DFT results

Crystal  System  Method  Remark  IIR per cell (E ⊥ surface) [km/mol]
H-covered Ge(111) surface  band of the scissor of AsH2 bonded to Ge (one mode per cell) at the reacting site after the step AsH3(g) + H* → AsH2* + H2(g) (at a surface Ge atom), 1.2 nm² cell  r2SCAN+rVV10  not checked against measurements; the product may have lower forms  1.0